According to DFT-PBEsol, Fe4ZnB4Si (Cmmm) (ferromagnetic) has a density of states within about 0.2 eV of the Fermi level of 0.497 states/eV per atom, a spin polarisation near the Fermi level of 0.17 % and a largest spin moment on one atom of 1.194 μB.
According to DFT (LDA), Sr2CdAlBi4 (I-4m2) (on the lattice of Sr2CdInBi4) has a density of states within about 0.2 eV of the Fermi level of 0.265 states/eV per atom.